DFT (PBEsol) gives ordered CuGa0.5In0.5O2 (P-3m1, #164) (remark: without LO-TO splitting) a highest optical phonon frequency at Γ of 724 cm^-1. DFT (PBEsol) gives tetrataenite (NiFe) (6 GPa) (remark: without LO-TO splitting) a highest optical phonon frequency at Γ of 316 cm^-1. PET-MAD-S 1.6 (machine-learned potential) predicts that AuInS3 (C2/c, #15) (remark: without LO-TO splitting) has a highest optical phonon frequency at Γ of 334 cm^-1. MACE-MPA-0 (machine-learned potential) predicts that ordered In0.4Al0.6P0.2As0.8 (Cm, #8) (remark: without LO-TO splitting) has a highest optical phonon frequency at Γ of 404 cm^-1. GFN1-xTB (tight binding) predicts that ordered Ga0.5Al0.5As (P3m1, #156) (remark: without LO-TO splitting) has a highest optical phonon frequency at Γ of 321 cm^-1. DFT (PBEsol) predicts that AgAuTe (Cmcm) (remark: doubtful; without LO-TO splitting) has a highest optical phonon frequency at Γ of 191 cm^-1. DFT (PBE) gives ordered Hg0.5Zn0.5S0.5Te0.5 (Pmm2, #25) (remark: without LO-TO splitting) a highest optical phonon frequency at Γ of 224 cm^-1. PET-MAD-S 1.6 (machine-learned potential) gives rock salt AgF (uniaxial strain ε = -2.4% along [001]) (remark: without LO-TO splitting) a highest optical phonon frequency at Γ of 242 cm^-1. In the lab, unstrained AgF (Fm-3m) shows a zone-centre TO phonon of 176 cm⁻¹ (low temperature). PW91 gives rock salt HfN (remark: without LO-TO splitting) a highest optical phonon frequency at Γ of 485 cm^-1. PET-OMat-S (machine-learned potential) gives Au3Sb (Pmmn, #59) (remark: doubtful: it relaxed to a cell whose proportions differ from the given one's by over 8%; without LO-TO splitting) a highest optical phonon frequency at Γ of 127 cm^-1. DFT (LDA) predicts that a 2D sheet of SbI3 (strained -1.6% along both in-plane axes) (remark: without LO-TO splitting) has a highest optical phonon frequency at Γ of 196 cm^-1. DFT (PBE) predicts that In3P2As (Imm2, #44) (remark: without LO-TO splitting) has a highest optical phonon frequency at Γ of 308 cm^-1.